Computed values

Within HSE, a Si DB with three C nearest neighbours near the interface of SiO2/4H-SiC, polar faces (0.8 Å into the 4H-SiC from interface 1, the Si face, (0001), of 4H-SiC against SiO2, total charge 0, reaction: Si-H → bare Si + H in a nearby bond) (remark: one path at one site in one model; the bonds that change differ from those named; an end point may not be fully relaxed; the reactants have a lower arrangement; this method missed its lab check) is found to have an energy of the initial state relative to the neutral passivated site alone of 0.06 eV.